Simulation summary

* zinc-blende CaO: HSE06 heat of formation -2.79 eV atom⁻¹ [experiment: CaO (cubic, Fm-3m): formation enthalpy = -634.9 kJ/mol (298 K)]
* LiTaO₂ in P6₃/mmc, hexagonal: r²SCANh static relative permittivity 13.8
* CdZnGe₂P₄ in I-4, tetragonal: Boltzmann equation in r²SCAN ratio of coherence conductivity κ_c to total lattice thermal conductivity κ_L at room temperature (BTE with the r2SCAN functional) 0.42 %, lattice thermal conductivity anisotropy ratio κ_max/κ_min at room temperature (BTE, r2SCAN) 1.00, lowest directional κ_L at room temperature (r2SCAN, phonon BTE) 19.37 W m-1 K-1, mean fractional phonon linewidth at room temperature from r²SCAN Boltzmann transport calculations 0.66 %, Tr(κ_L)/3 (r2SCAN, T = 300 K) 19.4 W m-1 K-1
* SiTeS in P2₁/c, monoclinic: HSE06 computed E_g (direct) 2.89 eV, computed fundamental gap including spin–orbit effects 2.76 eV
* Ca₇Tl₂AlO₂ in Cmmm, orthorhombic: vdW-DF-cx atomic volume 22.8 Å³/atom
* LaIr₅ in P6/mmm, hexagonal: optB86b-vdW heat of formation -0.26 eV atom⁻¹
* ScTi2N2 in R-3m, (01-15) surface: r²SCAN WF 3.45 eV
* PrZnSbO in P4/nmm, tetragonal, temperature: 300, mass of: Zn, mass: 140.0: Boltzmann equation in r²SCAN+rVV10, with Zn's mass set to 140 average lattice thermal conductivity at room temperature (BTE, r2SCAN) with the atomic mass of one element changed 3.20 W m-1 K-1, lattice thermal conductivity along the most conductive direction at room temperature (BTE, r2SCAN, atomic mass of one element changed) 3.90 W m-1 K-1, r2SCAN BTE phonon thermal conductivity κ_ph in the direction of poorest heat conduction at room temperature, with one element assigned a different mass 1.81 W m-1 K-1, ratio of maximum to minimum directional lattice thermal conductivity at room temperature from the Boltzmann transport equation with r2SCAN and an altered atomic mass for one element 2.16, isotopically pure average lattice thermal conductivity at room temperature (r2SCAN, BTE, one element's mass changed) 3.23 W m-1 K-1, r²SCAN BTE mode-averaged phonon linewidth normalized by frequency at room temperature with mass substitution on one element 4.20 %
* BiMgO3 in R3: HSE06 computed E_g (direct) 2.63 eV
* MgHgTe₂ in I-42d, tetragonal, temperature: 300: PBEsol lattice thermal conductivity κ_l parallel to c at room temperature from Boltzmann transport calculations with the PBEsol functional 0.91 W m-1 K-1
* Sr₃Si₆O₉N₄ in P3, trigonal: Meep, on r²SCAN with the gap of HSE06 zone efficiency of a planar lens at 365 nm 32.8 %
* CaAlSiO₄F in C2/c, monoclinic: r²SCAN0 computed E_g (direct) 8.58 eV, D_calc 3.49 g/cm^3, energy above the convex hull of competing phases -1 meV per atom